At the DFT-r2SCAN level, Al2Au7Mg in I4/mmm, #139 shows a resistivity × MFP, worst axis of 12.5 ×10⁻¹⁶ Ω m². According to DFT-r2SCAN, ZnAu6Sc2 in P4_2/mnm, #136 has a resistivity × MFP, worst axis of 19.6 ×10⁻¹⁶ Ω m². According to r²SCAN+rVV10, BaYAu2Sb2 in P-3m1 has a resistivity × MFP, worst axis of 159 ×10⁻¹⁶ Ω m². At the r²SCAN+U level, UEuLiF8 in I-4, #82 shows a resistivity × MFP, worst axis of 321 ×10⁻¹⁶ Ω m² and a degree of transport spin polarisation of 100 %. According to r²SCAN+rVV10, Nb2MoSe6 in C2/m has a resistivity × MFP, worst axis of 121 ×10⁻¹⁶ Ω m². According to DFT-r2SCAN, Zn4Ag7Cu in P-1, #2 has a resistivity × MFP, worst axis of 12.0 ×10⁻¹⁶ Ω m². According to DFT-r2SCAN, Y6ON5 in C2/m, #12 has a resistivity × MFP, worst axis of 27.7 ×10⁻¹⁶ Ω m². According to DFT-r2SCAN, MoPt9Cu2 in P4/mmm has a resistivity × MFP, worst axis of 15.3 ×10⁻¹⁶ Ω m².